First-principles data

Task: estimate the r2SCAN meta-GGA result for NaCoGeO4 in Imma.
Answer: E$_{f}$ -1.6 eV/atom